Computed values

At the r²SCAN+rVV10 level, BaAuScTe2Se in Cmcm, No. 63 shows an energy offset between the first and second valence bands of 0.20 eV.
At the r2SCAN level, AgTeOF3 in P42/n shows an energy offset between the first and second valence bands of 0.00 eV.
According to r²SCAN+rVV10, CuI in P4/nmm, No. 129 has an energy offset between the first and second valence bands of 0.00 eV.
At the r²SCAN+rVV10 level, Hg2CdS3 in Cc, No. 9 shows an energy offset between the first and second valence bands of 0.00 eV.
According to r2SCAN, Na2LaSbS4 in Imma, No. 74 has an energy offset between the first and second valence bands of 0.00 eV.
At the r²SCAN+rVV10 level, GaI2Cl in P-1, No. 2 shows an energy offset between the first and second valence bands of 0.15 eV.
According to r²SCAN+rVV10, Na3LaAc2S6 in C2/m has an energy offset between the first and second valence bands of 0.00 eV.
According to r²SCAN+rVV10, C24H20N2O12 in P-1 has an energy offset between the first and second valence bands of 0.02 eV.
According to r²SCAN+rVV10, BiHgTeI in P3m1, No. 156 has an energy offset between the first and second valence bands of 0.86 eV.
At the r²SCAN+rVV10 level, Zn3InAlSe6 in R3, No. 146 shows an energy offset between the first and second valence bands of 0.07 eV.
At the r2SCAN level, AgZnF3 in P4/mbm, No. 127 shows an energy offset between the first and second valence bands of 0.00 eV.
At the r²SCAN+rVV10 level, C11H7Br2N5O6 in P-1, No. 2 shows an energy offset between the first and second valence bands of 0.00 eV.
At the r2SCAN level, Li2CdW2O8 in P-1, No. 2 shows an energy offset between the first and second valence bands of 0.49 eV.
At the r2SCAN level, HoScO3 in Pnma, No. 62 shows an energy offset between the first and second valence bands of 0.05 eV.
At the r2SCAN level, Y3ScC2Se2 in P3m1, No. 156 shows an energy offset between the first and second valence bands of 0.00 eV.
According to r2SCAN, Ra2B2O5 in P-1, No. 2 has an energy offset between the first and second valence bands of 0.09 eV.
According to r2SCAN, CsNa2Ca2F7 in I4/mmm, No. 139 has an energy offset between the first and second valence bands of 0.00 eV.
According to r²SCAN+rVV10, Ba2AlAsSe5 in Pnma, No. 62 has an energy offset between the first and second valence bands of 0.00 eV.
At the r²SCAN+rVV10 level, CsK3Se2 in Pmc21, No. 26 shows an energy offset between the first and second valence bands of 0.00 eV.
According to r2SCAN, RbTa(PO4)2 in P-3 has an energy offset between the first and second valence bands of 0.00 eV.
According to r²SCAN+rVV10, LaInS3 in P21/m, No. 11 has an energy offset between the first and second valence bands of 0.00 eV.
According to r²SCAN+rVV10, Ba2PdUS6 in C2/m, No. 12 has an energy offset between the first and second valence bands of 0.00 eV.
According to r2SCAN, skutterudite Co2Ge3Te3 has an energy offset between the first and second valence bands of 0.53 eV.
At the r2SCAN level, BaZnH4 in I41/amd, No. 141 shows an energy offset between the first and second valence bands of 1.10 eV.
At the r²SCAN+rVV10 level, C6H16In2N2Se5 in C2/c, No. 15 shows an energy offset between the first and second valence bands of 0.00 eV.
At the r²SCAN+rVV10 level, C3H10NI in P21/m, No. 11 shows an energy offset between the first and second valence bands of 0.00 eV.
According to r2SCAN, Ti(CO3)2 in P21/c, No. 14 has an energy offset between the first and second valence bands of 0.07 eV.
According to r2SCAN, Cs5ReO6 in C2/m, No. 12 has an energy offset between the first and second valence bands of 0.01 eV.
According to r²SCAN+rVV10, C10H12N2O2 in P21, No. 4 has an energy offset between the first and second valence bands of 0.06 eV.
At the r²SCAN+rVV10 level, Au2SiTe3 in Cc, No. 9 shows an energy offset between the first and second valence bands of 0.01 eV.
At the r²SCAN+U+rVV10 level, NiO2 in P63/mmc shows an energy offset between the first and second valence bands of 0.13 eV.
At the r²SCAN+rVV10 level, C13H17NO3 in P-1, No. 2 shows an energy offset between the first and second valence bands of 0.02 eV.